DFT results

Crystal  Space group  System  Functional  Remark  Result
Zn₃Hg₂CdTe₆  Cm, monoclinic  neutral Zn-site vacancy (VZn) (site 1 of 3), 36-atom simulation cell  r²SCAN  -  average nearest-neighbor outward relaxation at the defect site -0.117 Å; maximum host-atom displacement 0.197 Å
SnPd₆La₂(10-11) surface  P-3m1, trigonal  3.9 Å thin film  r²SCAN  -  specific surface energy 1.14 J/m^2
NbHf₄C₄N  R-3m, rhombohedral  Ta substituting for Hf (TaHf) (next to 6 C), 1-in-16 replacement  PBEsol  -  near-Fermi-level density of states (DOS, window half-width ≈ 0.4 eV) 0.240 states/eV per atom
Sn₂Rh  Fm-3m, cubic  -  OFR2  -  near-Fermi-level density of states (DOS, window half-width ≈ 0.4 eV) 0.396 states/eV per atom
Ru₆Ti₅Sb(001) surface  Immm, orthorhombic  19.6 Å thin film  HSEsol  -  near-Fermi-level density of states (DOS, window half-width ≈ 0.2 eV) 0.368 states/eV per atom
MgCd3Se3Te  P3m1  Cl substituting for Se (site 3 of 3), 1 in 12  GAM  -  ΔE_sub 0.01 eV
Pt₅P₂  C2/c, monoclinic  -  r²SCAN  -  heat of formation -0.44 eV atom⁻¹
AgCuLi₂Sr₂O₄  C2, monoclinic  -  PBEsol  -  electron effective mass 1.16 m0
AlIr₂W(110) surface  P4/mmm, tetragonal  10.0 Å thin film  PBEsol  -  specific surface energy 3.17 J/m^2
AlCoGe(100) surface  P4/nmm, tetragonal  5.8 Å thin film  LDA  -  near-Fermi-level density of states (DOS, window half-width ≈ 0.2 eV) 0.815 states/eV per atom; spin polarization around the Fermi energy -17.19 %; highest spin magnetic moment among all atomic sites 0.262 μ_B
Cu2SiTe3  Fdd2  -  r²SCAN  -  calculated lowest direct band-gap energy E_dir 0.306 eV
NiPdCo₂(11-20) surface  P-6m2, hexagonal  6.4 Å thin film  HSE06  -  magnetic moment 1.33 μB/atom
La₂SeSO₂  Cmc2₁, orthorhombic  -  SevenNet-l3i5 (machine-learned potential)  -  polycrystalline transverse sound velocity 2.420 km s⁻¹; Debye temperature derived from elastic moduli 295.6 K
SrPdP  I41md  -  HSE06  doubtful: it includes the strain energy of another functional's geometry  heat of formation -1.09 eV atom⁻¹
Sn₃Cu₁₀  P6₃/m, hexagonal  Au substituting for Cu (AuCu) (site 2 of 4), 1-in-20 replacement  PBEsol  -  ΔE_sub -0.01 eV
Fe6Ge2P  P-62m  neutral Fe vacancy (13-fold site), 27-atom cell  PBEsol+DMFT  -  max. long-lived d moment (PM state) 1.881 μ_B; largest instantaneous d-shell magnetic moment 2.329 μ_B
Al₄Pt₂Co  R-3m, rhombohedral  neutral Al antisite on the Pt site (AlPt), 28-atom host supercell, chemical potentials taken from the elemental phases  OFR2  doubtful: it includes the strain energy of another functional's geometry  defect formation enthalpy ΔH_f 3.38 eV
Sn₂ZrS₆  P-31m, trigonal  -  LDA  without LO-TO splitting  top zone-centre optical mode 325 cm^-1
Zn2GeO4  R-3  In substituting for Zn (site 1 of 2), 1 in 12  MACE-MPA-0 (machine-learned potential)  -  ΔE_sub 0.47 eV
RhCu2  P-3m1  Fe substituting for Rh, 1 in 9  PET-OMat-S (machine-learned potential)  -  ΔE_sub -0.10 eV
Bi₂SnCe  C2/m, monoclinic  -  HSE06  -  calculated E_gap 0.00 eV
MgLiH₃(11-20) surface  R-3, rhombohedral  5.0 Å thin film  HSE06  -  specific surface energy 0.55 J/m^2
ordered Ba₀.₂₅Sr₀.₇₅O  Cmmm, orthorhombic  Y substituting for Ba (YBa), 1-in-4 replacement  r²SCAN  -  lattice parameter a 7.357 Å; unit cell dimension b 10.41 Å; length of lattice vector c 3.687 Å; mean dopant–neighbour distance over the 6 closest atoms 2.368 Å; relative change in volume per atom -3.011 %
Y₅Ge₃  P6₃/mcm, hexagonal  Al substituting for Ge (AlGe), 1-in-12 replacement  LDA  -  near-Fermi-level density of states (DOS, window half-width ≈ 0.4 eV) 0.676 states/eV per atom